{"formula": "Cl-covered Si(100)-p(2×1) with all dimers doubly occupied (one Cl per dimer Si)", "case": "O atom (bonded to 2 Si of the surface) of reacted N2O (split into N2 (with no bond to the surface) and O (on Si)), surface coverage 0.85 nm⁻²", "xc": "r²SCAN ΔSCF on r²SCAN+rVV10 geometries", "remark": "other products may be lower", "O 1s core-level binding energy (CLBE, from the surface's pre-adsorption vacuum level, aligned to one measured peak) [eV]": 537.07}
{"formula": "Cl-covered RhAl(110) (CsCl structure type), 4.0 Cl atoms nm⁻², random deposition followed by annealing", "case": "2 structures sampled and averaged, surface repeat unit of 100 Å²", "xc": "LAK + Boltzmann transport", "remark": "the same calculation in r2SCAN missed its lab check on pure metals; a wider cell would probably scatter more", "diffusivity of surface scattering, 1 - p (0 if perfectly specular)": 0.353, "surface-scattering contribution to the resistivity–thickness product per surface, thick-film limit, averaged over current directions [μΩ cm nm]": 10.33, "surface-scattering contribution to the resistivity–thickness product per surface, thick-film limit, current along [001] [μΩ cm nm]": 11.93, "surface-scattering contribution to the resistivity–thickness product per surface, thick-film limit, current along [1-10] [μΩ cm nm]": 8.88}
{"formula": "pair of neutral K and Au atoms in vacuum", "case": "head-on impact, CM-frame energies, lowest electronic state obtained", "xc": "scalar-relativistic ωB97M-V", "remark": "not checked against measurements", "distance of closest approach at 1000 eV [Å]": 0.627, "distance of closest approach at 3000 eV [Å]": 0.4416}
{"formula": "Si-O bond breaking by F⁻ in the water-solvated Si(CH3)(OH)2-OSiH3 cluster model of a low-dielectric-constant organosilicate", "case": "1 M etchant, 3 more waters treated explicitly, associative channel", "xc": "ωB97M-V/SMD//B3LYP-D4", "remark": "this method missed its lab check", "free energy of the pre-reaction complex with respect to the isolated reactants at 25 °C [kJ mol⁻¹]": 19.3, "Gibbs free energy change at 25 °C from the separated reactants to transition state 1 (Si-F bond-forming step) [kJ mol⁻¹]": 58.7, "Gibbs free energy change for forming the intermediate adduct from the separated reactants at 25 °C [kJ mol⁻¹]": 41.8, "ΔG‡(TS2) with respect to the separated reactants for Si–O bond scission at 25 °C [kJ mol⁻¹]": 64.0, "Gibbs free energy of the product complex relative to the separated reactants at 25 °C [kJ mol⁻¹]": 34.3}
{"formula": "gas-phase reaction MgH2 → MgH + H", "xc": "PBE0-D3(BJ)", "remark": "not checked against measurements", "bond dissociation energy at 298 K (as an enthalpy) [kJ mol⁻¹]": 275.4, "ΔS_rxn at 298 K and 1 bar [J/(mol K)]": 113}
{"formula": "wurtzite AlN alloyed with Y at 33.3% of the cation sites", "case": "(0001) film, in-plane biaxial strain -2%, a single quasi-random Al32Y16N48 configuration", "xc": "r²SCAN+rVV10", "remark": "not checked against measurements", "a-axis length [Å]": 3.279, "cell length c [Å]": 5.280}
{"formula": "(2×1)-reconstructed Si0.5Ge0.5(100) with each dimer atom capped by a single H", "case": "F atom (bonded to Ge of the surface) of reacted XeF2 (split into Xe (with no bond to the surface), F (on Si) and F (on Ge)), surface coverage 0.82 nm⁻²", "xc": "PBEsol ΔSCF on r²SCAN+rVV10 geometries", "remark": "its lab check passed, but had no case like this; one random arrangement of the alloy; other products may be lower", "F 1s core-level binding energy (CLBE, from the surface's pre-adsorption vacuum level, aligned to one measured peak) [eV]": 688.87}
{"formula": "polar orthorhombic (Pca21) HfO2 with Dy on 18.8% of the cation sites and compensating vacancies on 4.69% of the O sites", "case": "stress-free, one quasi-random Hf26Dy6O61 cell, single domain, axis 1 the long one and 3 along the polarization as counted from fluorite", "xc": "PBEsol", "remark": "not checked against measurements; the polar phase is strongly distorted", "stiffness coefficient C44 [GPa]": 71, "stiffness coefficient C55 [GPa]": 58, "stiffness coefficient C66 [GPa]": 79}
{"formula": "conversion of surface-bound Me-amd and N2H4 into surface-bound HMe-amd and NH2NH on nickel (111)", "case": "HMe-amd: N,N'-dimethylacetamidine, Me-amd: N,N'-dimethylacetamidinate", "xc": "r²SCAN+rVV10//rev-vdW-DF2", "remark": "not checked against measurements", "reaction energy E_rxn, non-interacting separate adsorbates [eV]": -0.18}
{"formula": "gas-phase ion-pair formation e⁻ + CF3CH=CHF → CF3⁻ + CHF=CH⁺ (rearranged) + e⁻", "case": "parent molecule: (E)-1,3,3,3-tetrafluoropropene", "xc": "B2GP-PLYP-D3(BJ)//ωB97X-D3(BJ)", "remark": "not checked against measurements", "thermochemical onset at 0 K [eV]": 11.69}
{"formula": "As DB with three Ga back bonds near the HfO2/(110) GaAs interface", "case": "1.2 Å into the GaAs from interface 2, the lower (110) face of GaAs against HfO2, total charge +1, reaction: among the atoms of As-H + H on an anion, a step that breaks As-H and O-H and forms As-H and As-H", "xc": "r²SCAN + transition-state theory with a kT/h prefactor", "remark": "one path at one site in one model; a more direct path may be much lower; not checked against measurements", "log10 kf (kf in s⁻¹, ZPE-corrected) at 125 °C": -3.3, "log10 kf (kf in s⁻¹, ZPE-corrected) at 400 °C": 3.6}
{"formula": "gaseous COI2⁻", "case": "doublet, anion of: diiodooxocarbon", "xc": "ωB97X-D3(BJ)", "R_C–O [Å]": 1.145, "C–I interatomic distance (central atom to ligand) [Å]": 2.630, "angle subtended at C by two I atoms [degrees]": 121, "θ(I–C–O) [degrees]": 119}
{"formula": "substitutional fluorine impurity (F_O) in amorphous InGaZnO4", "case": "O site originally coordinated by Ga (1.89 Å), Zn (2.02 Å) and In (2.18 Å)", "xc": "HSE06 (relaxed in HSE06)", "remark": "a learned potential made the glass; not checked against measurements; one site in one model", "ΔE for filling V_O with ½F2 (q = 0 → +1, EF = E_CBM, negative if favorable) [eV]": -5.07, "ΔE for filling V_O with ½F2 (q = +2 → +1, EF = E_CBM, negative if favorable) [eV]": -4.94}
{"formula": "Mo", "sg": "Im-3m", "case": "Mo vacancy", "xc": "PBEsol", "remark": "the same calculation in r2SCAN missed its lab check on diffusion in compounds, but not in pure metals", "defect formation energy [eV]": 3.02}
{"formula": "bare TiN(100) slab", "case": "reaction Mo(PhEt)2 → Mo(PhEt)* + PhEt* (Mo(PhEt)2 = bis(ethylbenzene)molybdenum) at a full inhibitor layer of butanethiol (bound by BuSH → C4H9S* + ½ H2; 5.6 per nm²), 1.78 nm² supercell, gas pressure 10 Pa", "xc": "transition-state theory on r²SCAN+rVV10", "remark": "not checked against measurements; a structure isn't fully relaxed; from a constrained structure, not a true saddle; its electronic state is in doubt; the inhibitors move aside, over an unknown barrier; the reference layer relaxed to a lower form; with estimated vibrations", "log10(A / s⁻¹) for the reaction from the adsorbed state at 250 °C": 12.8, "log10 of the surface reaction rate constant relative to the adsorbed state, k in s⁻¹, T = 250 °C": -82.6}
{"formula": "gaseous NiCl2(thf)", "case": "name: dichloro(tetrahydrofuran)nickel", "xc": "B2GP-PLYP-D3(BJ)//ωB97X-D3(BJ)", "remark": "not checked against measurements; DFT may falsely share the charge between the ion's pieces", "ionization energy (adiabatic, cation in loosely held pieces) [eV]": 8.22}
{"formula": "wurtzite-type GaN with magnesium substituted on 6.25% and tungsten on 2.08% of the cation sites", "case": "fully relaxed, single Ga44Mg3WN48 SQS, single domain", "xc": "LDA", "remark": "not checked against measurements", "stiffness coefficient C11 [GPa]": 343, "stiffness coefficient C12 [GPa]": 135, "stiffness coefficient C13 [GPa]": 100, "stiffness coefficient C33 [GPa]": 367, "stiffness coefficient C44 [GPa]": 90}
{"formula": "amorphous Al2O3 surface bearing 7.2 OH groups per nm²", "case": "reaction O-H* + SiMe2(nBu)(NMe2) → O-SiMe2(nBu)* + HNMe2 (SiMe2(nBu)(NMe2) = butyl(dimethylamino)dimethylsilane), 2.22 nm² supercell, gas pressure 10 Pa", "xc": "transition-state theory on r²SCAN+rVV10", "remark": "this method missed its lab check on sticking probabilities; a lower path may exist; one patch of a glass that a learned potential made; the slab has a lower form", "log10(r_net / s⁻¹) per site at 150 °C, competing reactions neglected": -1.3, "log10(r_net / s⁻¹) per site at 250 °C, competing reactions neglected": -2.0, "log10(r_net / s⁻¹) per site at 350 °C, competing reactions neglected": -2.4, "log10(r_net / s⁻¹) per site at 450 °C, competing reactions neglected": -2.7}
{"formula": "the intermediate in the aqueous cleavage of the Si-Ge bond of SiH2(GeH3)-GeH3 (a cluster model of SiGe) by NH3", "case": "3 further explicit waters, etchant at 1 mol/L, direct path with no adduct; at this point: with the bond broken and a new group on the center", "xc": "ωB97M-V/SMD//B3LYP-D4", "WBI(Si–Ge_leaving)": 0.09, "IAO partial charge of the central Si [e]": 0.69, "IAO partial charge of the leaving germanium atom [e]": -0.26, "bond order (Wiberg) of the new Si–N linkage": 0.54}
{"formula": "gas-phase reaction P(NEtMe)3 → P(NEtMe)2 + NEtMe", "xc": "a collision-limit estimate on ωB97M-V//PBE0-D3(BJ)", "remark": "not checked against measurements", "upper-limit estimate of log10(k∞ / s⁻¹) at T = 200 °C": -10.7, "upper-limit estimate of log10(k∞ / s⁻¹) at T = 300 °C": -5.1, "upper-limit estimate of log10(k∞ / s⁻¹) at T = 400 °C": -1.3}
{"formula": "Si4O5N2 on Si(001)", "case": "O atom (bonded to 2 Si at 1.63 to 1.65 Å with an angle of 120°; 5.2 Å from the defect's centre; 1.9 Å into the Si from the interface) at interstitial H (charge 0; spin moment 1 μB; 0.4 Å into the Si from the interface) in a stack", "xc": "HSE06", "remark": "one small model of the interface", "q_IAO(O) in the ground state [e]": -0.92}
{"formula": "a (100) superlattice of rutile TiO2 and SnO2", "case": "2 and 2 cation planes in turn, stress-free, space group Pc, the ideal rutile cell's axes", "xc": "r²SCAN+rVV10", "remark": "not checked against measurements; the cell is polar, so this may be a frozen ferroelectric's response; undoped rutile TiO2 comes out much too soft", "point-charge polarization with formal ionic charges [μC cm⁻²]": 13.6}
{"formula": "MgO", "sg": "Fm-3m", "case": "interstitial Ti", "xc": "HSE06", "nearest-neighbor Ti-O distance (charge state +3) [Å]": 1.91, "nearest-neighbor Ti-O distance (charge state +2) [Å]": 1.83, "nearest-neighbor Ti-O distance (charge state +1) [Å]": 1.97, "nearest-neighbor Ti-O distance (charge state 0) [Å]": 1.76}
{"formula": "α-cristobalite SiO2(101) with 4.9 single silanols per nm²", "case": "reaction O-SiH2(NEt2)* + N2O → O-SiH(NEt2)(OH)* + N2 (oxidant's insertion; following O-H* + SiH2(NEt2)2 → O-SiH2(NEt2)* + HNEt2; the grafted Si is bonded to one O of the surface), 1.63 nm² cell", "xc": "r²SCAN+rVV10", "d(Si–O) at the TS (bond formed) [Å]": 1.90, "d(H–O) at the TS (bond formed) [Å]": 1.71, "TS bond length of the Si–H bond that is cleaved [Å]": 1.55, "TS bond length of the O–N bond that is cleaved [Å]": 1.48, "lower bound on the TS imaginary frequency [1/cm]": 891}
{"formula": "neutral loss of CClBr2 from rearranged gaseous CCl2Br2⁺ yielding Cl⁺", "xc": "ωB97M-V//ωB97X-D3(BJ)", "remark": "not checked against measurements; the ion is at best metastable", "dissociation energy D_0 [eV]": 5.75}
{"formula": "unsupported 6-cation-layer (100) slab cleaved from ferroelectric o-HfO2 (Pca21)", "case": "1 by 2 cell, nothing adsorbed on either side, c is the polar direction", "xc": "r²SCAN+rVV10", "remark": "the same calculation in HSE06 missed its lab check; the k-mesh can miss a band edge", "ionization energy from the bulk VBM averaged over both surfaces [eV]": 8.03}
{"formula": "4H-SiC", "sg": "#186", "case": "S_C, at a hexagonal (h) C lattice site, total spin moment 0 μB in the +2 charge state and 1 μB in the +1 charge state", "xc": "HSE06", "remark": "such energies were too low in their lab check", "vertical photoionization energy for electron emission from charge state +1 [eV]": 1.17, "photon energy of vertical emission on hole capture at charge +1, if radiative [eV]": 1.97}
{"formula": "gas-phase dissociative ionization e⁻ + Fe(chd)(CO)2 → Fe(CO)2 + chd⁺ + 2 e⁻", "case": "chd: 1,3-cyclohexadiene", "xc": "B2GP-PLYP-D3(BJ)//ωB97X-D3(BJ)", "remark": "not checked against measurements; a ground state's spin is unsure; spin-contaminated", "thermochemical onset at 0 K [eV]": 10.50}
{"formula": "SiHOC(CF3)(CHC(CF3)(O)) adsorbate on Ir(111)", "xc": "rev-vdW-DF2", "Si–H bond distance in the adsorbate [Å]": 1.49, "maximum C-F bond length within the adsorbate [Å]": 1.37}
{"formula": "gas-phase dissociative ionization e⁻ + CH2Ph → C7H6⁺ (SMILES [CH]c1ccccc1) + H + 2 e⁻", "case": "parent molecule: benzyl radical", "xc": "CCSD(T)//ωB97X-D3(BJ)", "remark": "not checked against measurements", "thermochemical onset at 0 K [eV]": 12.13}
{"formula": "Si3N4/GaN stack with interfaces on the polar GaN faces", "case": "N atom (bonded to 2 Si at 1.74 to 1.75 Å and 1 Ga at 1.92 Å; 3.0 Å from the defect's centre; 1.1 Å into the amorphous Si3N4 from the interface at the Ga face (0001) of GaN) at an N vacancy (charge 0; spin moment 1 μB; 1.4 Å into the GaN from the interface at the Ga face (0001) of GaN) in a stack", "xc": "PBEsol ΔSCF on HSE06 geometries", "remark": "atoms' shifts narrowly missed their lab check; one small model of the interface; the mean of any spin-split line; includes this model's interface dipole", "shift in the nitrogen 1s core-electron binding energy from its mean inside the pristine GaN [eV]": -0.24}
{"formula": "O vacancy with 2 added F atoms near the amorphous HfO2/amorphous InGa3Zn2O8 interface", "case": "0.1 Å deep in a-HfO2, measured from interface 2", "xc": "HSE06", "remark": "one site in one model; this method missed its lab check", "17O isotropic hyperfine interaction at the main spin-bearing atom, charge state +1 [MHz]": -53.4}